| Crystal | Space group | Case | Method | Interstitial H donor level below the CBM (DD-RSH-CAM) [eV] | Acceptor charge transition level (CTL) of the defect above E$_{V}$ in DD-RSH-CAM [eV] | DD-RSH-CAM energy separation between the deepest defect level and the nearer of the VBM and CBM [eV] |
|---|---|---|---|---|---|---|
| Mg3BN3 | P63/m | interstitial H | the study of a defect in DD-RSH-CAM (on r²SCAN+rVV10's structures) | 1.14 | 2.66 | 1.14 |
| RbLiZnO2 | C2/c | interstitial H | the study of a defect in DD-RSH-CAM (on r²SCAN's structures) | 1.12 | 4.80 | 1.12 |